Computed values

1. Au2AgZn in Fm-3m, at 16 gigapascals: WC volume 15 Å³ per atom
2. CrCu3 in Pm-3m: PET-OMat-S (machine-learned potential) formation energy 0.2 eV per atom
3. Ba2Ca2O2SeTe in P3m1: r²SCAN volume 29 Å³ per atom
4. Mo2BGe in P63/mmc: r²SCAN resistivity from phonons at 300 K (in the basal plane) 33.58 μΩ cm, resistivity from phonons at 300 K (along c) 25.45 μΩ cm, electron-phonon coupling constant λ 0.689, electrons' mean free path at 300 K 4.514 nm
5. V2MoO8 in Cmm2, uniaxial strain ε = +2% along [001]: r²SCAN energy relative to the unstrained cell 0.527 meV/atom, uniaxial stress, positive in tension 0.600 GPa
6. AlPtS2 in R-3m: OFR2 density of states within about 0.2 eV of the Fermi level 0.463 states/eV per atom, mean Fermi velocity 4.197 10⁵ m/s
7. MgCdRh2Ge in Cm: LDA density of states within about 0.4 eV of the Fermi level 0.428 states/eV per atom
8. Pb2MgSnS4 in P2/m, using the Pb2MgSnSe4 cell parameters: r²SCAN0 calculated band gap 1.4 eV